Simulation summary

According to HSE06 on r2SCAN geometries, an H atom (neighbours Ga at 1.59 Å (which has 3 O), In at 2.25 Å (4 O); nearest O at 2.66 and 2.77 Å) at an O vacancy holding one H (charge 0; as H on metal; the missing O was bonded to 2 In and 1 Ga; nearest metals Ga at 1.6 Å, In at 2.3 Å, In at 3.2 Å, Ga at 3.3 Å and In at 3.6 Å) in amorphous InGaZnO4 of low density (4.75 g/cm³) (remark: not checked against measurements; a learned potential made the glass; this form is never the stable one in HSE06) has a ¹H Fermi contact hyperfine coupling of 5.9 MHz, a smallest-magnitude principal value of the ¹H hyperfine tensor of 4.6 MHz, a second-strongest principal hyperfine coupling to the hydrogen-1 nucleus of 5.4 MHz and a largest-magnitude eigenvalue of the ¹H hyperfine matrix of 7.9 MHz.